First-principles data

Cl-covered Si(001)-2×1 with rebonded SB steps, reaction PH3(g) + Cl* → PH2* + HCl(g) (exchange with a surface group; the two bonds swap partners) at a surface Si atom that is rebonded to a step, in-plane supercell area 4.73 nm² by RPBE//r2SCAN+rVV10 (remark: not checked against measurements; a higher saddle may lie on the way; the saddle covers only a later part of the step; the saddle covers only part of the step) => ΔE‡_rev (adsorbed products) 0.15 eV
gas-phase ligand exchange W((CH3)3CN)2(N(CH3)2)2 + SiH2Cl2 → W((CH3)3CN)2(N(CH3)2)Cl + SiH2ClN(CH3)2 by ωB97X-D3(BJ) => length of the newly formed W–Cl bond in the first product 2.32 Å, W-Cl Mayer BO (bond formed, product 1) 0.98, Hirshfeld charge of W in the first product 0.61 e, r(Si–N) for the bond formed in the second product 1.70 Å, Mayer bond index for the Si-N bond formed in the second product 1.21, Hirshfeld charge at the Si center of the second product 0.36 e
regular Ge-Ge bond with added NH near the interface of GeO2 on Ge(001), 1.1 Å on the germanium side of interface no. 1 by HSE (remark: one site in one model) => net spin magnetic moment in charge state 0 0.00 μ_B
reaction Ti(CH3)2Cp2* → Ti(CH2)(CH3)Cp2* + H* on Si-terminated C54-TiSi2(111) precovered with 13.2 H per nm², slab cell with a surface area of 1.82 nm² by RPBE//rev-vdW-DF2 (remark: the layer has a lower arrangement that the search missed; the barrier may be too high, as the path starts above the reactants' lowest state; the surface itself rearranges; counts from the reactant's rearranged layer; the top may be too high, as its layer is in a higher form than the reactant's; the search may have missed a lower arrangement of the layer; may include a further rebuilding of the surface; only an estimate, as no saddle converged) => E_TS relative to the gas-phase reactant 2.64 eV, change in transition-state energy from the clean surface, with both energies relative to the gas 1.45 eV
Pca21 ZrO2 with S replacing 1.56% of the anions, Zr32O63S supercell, cell shape and volume relaxed to zero stress by GGA-PBEsol (remark: not checked against measurements) => direction-averaged optical permittivity 5.65
ScF3(100), fivefold site, ligand transfer F* + Sn(acac)2 → acac* + SnF(acac), which hands acac to a top Sc atom (originally bonded to 5 F), 1.62 nm² slab cell by RPBE//r2SCAN+rVV10 (remark: r2SCAN+rVV10 missed its lab check on barriers; a higher saddle may lie on the way; a lower path may exist; the product has a lower form; the saddle covers only a later part of the step) => overall activation energy with desorption included, taken as the largest climb from any state to a later one 1.28 eV
Zn vacancy near the interface of amorphous Al2O3 on ZnO(11-20), at a depth of 2.3 Å in the ZnO from interface 1 by HSE (remark: one site in one model; the defect moves or rebonds away from this site; this method missed its lab check) => energy of the +2/+1 transition level relative to the valence-band edge of ZnO 0.66 eV
SrTiO3 in the cubic Pm-3m structure with 3.7% of the Ti atoms replaced by Si (6.2×10²⁰ cm⁻³), regularly spaced neutral dopants, constrained to the pristine r2SCAN cell, no SO coupling by LAK on r2SCAN geometries (remark: not checked against measurements) => conduction band velocity normalized to the undoped band's at the level one electron per dopant would reach (corrected for the dopant array's band folding) 0.99, spectral weight of the unfolded conduction band at the level corresponding to one electron per dopant 92 %, silicon admixture in the conduction band at the level reached if each dopant gave one electron 0.0 %, percentage contribution of the replaced atom to the undoped conduction band, at the level it would fill to if each dopant gave one electron 3.6 %